Within DFT (r2SCAN), ZrBi2 (Pnnm) (r2SCAN-relaxed structure, c < a < b) (remark: without dispersion, so weakly bound layers or chains may lie too far apart) is found to have a ballistic conductance per area (across the (001) plane) of 0.0924 ×10¹⁵ S/m², a ballistic conductance per area (across the (100) plane) of 0.0658 ×10¹⁵ S/m², a ballistic conductance per area (across the (010) plane) of 0.108 ×10¹⁵ S/m², a ballistic conductance per area (across the (110) plane) of 0.0802 ×10¹⁵ S/m², a ballistic conductance per area (across the (101) plane) of 0.0900 ×10¹⁵ S/m² and a ballistic conductance per area (across the (011) plane) of 0.0942 ×10¹⁵ S/m².

gaseous Ta(N(CH3)2)5 was studied in ωB97X-D3(BJ), where its dipole moment equals 0.64 D.

the sublimation Rh4F20(s) → Rh4F20(g) (molecular crystal, space group P21/c, 2 formula units per primitive cell) was studied in rev-vdW-DF2 (remark: this method missed its lab check on differences between like compounds; probably too high, as the crystal has no thermal expansion or disorder; the crystal's vibrations may need more k-points; a free molecule has an imaginary mode; a free molecule's electronic state is unsure), where its sublimation entropy at 298 K and 1 bar equals 251 J/(mol K).

Within LAK + Boltzmann transport with a constant mean free path, Zr2Ni2Sn (P4_2/mnm) (cell and coordinates from the r²SCAN meta-GGA) (remark: not checked against measurements) is found to have a transverse orbital magnetoresistance Δρ/ρ (averaged over three axes, with field times mean free path at 100 T nm) of 3.1 %, a transverse orbital magnetoresistance Δρ/ρ (averaged over three axes, with field times mean free path at 1000 T nm) of 86 %, a longitudinal orbital magnetoresistance Δρ/ρ (averaged over three axes, with field times mean free path at 100 T nm) of 1.1 % and a longitudinal orbital magnetoresistance Δρ/ρ (averaged over three axes, with field times mean free path at 1000 T nm) of 18 %.

Within DFT (r2SCAN), an O atom (bonded to 3 In; 3.20 Å from the defect) at interstitial H (charge -1; as H on metal; nearest metals In at 1.8 Å, In at 2.3 Å, Zn at 2.4 Å, Zn at 3.0 Å and Zn at 3.1 Å) in amorphous indium gallium zinc oxide with an atomic ratio of In:Ga:Zn = 2:1:1 (remark: not checked against measurements; a learned potential made the glass; usually not the lowest form at this charge; without the cell's charged background, about 0.2 eV higher per unit of positive charge; with the core hole its sign may differ) is found to have an initial-state O 1s binding-energy shift (relative to its element's mean in the defect-free film) of -0.45 eV and an initial-state O 1s binding-energy shift (relative to the same atom without the defect) of 0.01 eV.

the gas-phase reaction SrMe2 → SrMe + Me was studied in ωB97M-V//PBE0-D3(BJ) (remark: not checked against measurements), where its bond dissociation enthalpy at 298 K equals 202.7 kJ/mol, its Gibbs energy of reaction at 298 K and 1 bar equals 170 kJ/mol, its Gibbs energy of reaction at 500 K and 1 bar equals 145 kJ/mol and its Gibbs energy of reaction at 700 K and 1 bar equals 120 kJ/mol.

A Si atom (bonded to 1 O at 1.61 Å and 2 Si at 2.29 to 2.31 Å; 0.0 Å from the defect's centre; 0.9 Å into the Si from the Si/SiO2 interface at the channel's upper face) at a Si dangling bond (backed by two Si and one O) (charge +1; 0.9 Å into the Si from the Si/SiO2 interface at the channel's upper face) in a stack of HfO2 on Si(001) with a nitrided SiO2 interfacial layer was studied in hybrid DFT (HSE06) (remark: one small model of the interface), where its intrinsic-atomic-orbital (IAO) charge of Si (ground state) equals 0.85 e.

Within DFT (r2SCAN), the H_{i}–V_{O} pair in InGaZnO4 (IGZO) (P2/m) (cation-ordered structure, O site coordinated by 3 In + 1 Zn, average distance 2.12 Å, total magnetic moment 1 μB for q = +2 and 0 μB for q = +1, metastable configuration for q = +1) (remark: one charge is never the lowest (negative U); the pair isn't bound at some charges; one vibration describes it poorly; such barriers missed their lab check, and real ones can be far lower) is found to have a classical capture barrier from the configuration-coordinate curves (electron capture at charge +2) of 0.05 eV, a Marcus capture barrier (electron capture at charge +2) of 0.05 eV and a Marcus capture barrier (hole capture at charge +1) of 0.02 eV.

aqueous [B(OH)3-OSiH3]⁻ (bond at the dash intact, prior to any attack) was studied in ωB97M-V/SMD//B3LYP-D4 (remark: continuum solvation is poor at so high a charge), where its B-O Wiberg bond order (bond to the leaving group) equals 0.72, its intrinsic atomic orbital charge on the central B equals 0.88 e, its intrinsic atomic orbital charge on the leaving O equals -0.94 e, its HOMO energy equals -9.996 eV and its LUMO energy (may be a diffuse state) equals 0.833 eV.

the Si adatom on Si-terminated CuAl2-type Ta2Si(211) (ideal cut) was studied in RPBE (remark: not checked against measurements; another, rearranged cut of this plane is lower; this ideal face wouldn't be stable in equilibrium), where its effective formation energy (against the bulk, stoichiometric crystal at 300 °C) equals -0.48 eV.

Within r2SCAN+rVV10, tetragonal (P42/nmc) HfO2 with Al on 6.25% of the cation sites and compensating vacancies on 1.56% of the O sites (clamped to the polar phase's (001) plane at -3% biaxial strain, in its own lowest orientation, one quasi-random Hf30Al2O63 cell) (remark: the tetragonal cell is distorted, and is tetragonal only on average) is found to have a density of 10.362 g/cm³ and an effective polar phonon frequency of 273 cm-1.

Within scalar-relativistic r2SCAN, an isolated pair of neutral Al and Ba atoms (lowest electronic state found, the interaction energy over the bare nuclei's repulsion) (remark: not checked against measurements) is found to have a screening function (0.6 Å apart) of 0.0452, a screening function (0.7 Å apart) of 0.0321, a screening function (0.8 Å apart) of 0.0230, a screening function (0.9 Å apart) of 0.0170, a screening function (1 Å apart) of 0.0132 and a screening function (1.1 Å apart) of 0.0104.

POF3(ads) → PF3(ads) + O(ads) on the Rh(211) surface was studied in optB88-vdW//rev-vdW-DF2 (remark: not checked against measurements), where its reaction energy (each species adsorbed separately) equals -0.55 eV.

Within HISS, a single H2O inserted into amorphous In-Ga-Zn oxide (3:1:2 cation ratio) as an intact molecule or an OH pair (at a site beside a void where it rests at charge 0 as two hydroxyls, with O bonded to Zn at 1.90 Å, Zn at 1.96 Å, and O bonded to Zn at 1.93 Å, Zn at 2.04 Å, Zn at 2.13 Å, Fermi level at the conduction band minimum, against water vapour) (remark: a learned potential made the glass; not checked against measurements, and a related check on crystals missed; without dispersion; one site in one model; includes a lasting rearrangement of the glass) is found to have a formation energy (charge 0) of -2.01 eV.

Within DFT-PBEsol, Ta (tantalum) (Im-3m) ([210] tensile deformation with full transverse and shear relaxation) is found to have a true tensile stress (at 15% tensile strain) of 17.2 GPa, a true tensile stress (at 17.5% tensile strain) of 17.8 GPa, a true tensile stress (at 18.8% tensile strain) of 17.7 GPa and a true tensile stress (at 20% tensile strain) of 16.8 GPa.

Within scalar-relativistic r2SCAN, a free pair of neutral phosphorus and platinum atoms (lowest state found, V(r)/(Z_1Z_2e²/4πε_0r)) (remark: not checked against measurements; lacks spin-orbit coupling, which matters here) is found to have a screening function (1 Å apart) of 0.00732, a screening function (1.1 Å apart) of 0.00490, a screening function (1.2 Å apart) of 0.00321, a screening function (1.3 Å apart) of 0.00201, a screening function (1.4 Å apart) of 0.00116 and a screening function (1.5 Å apart) of 0.000556.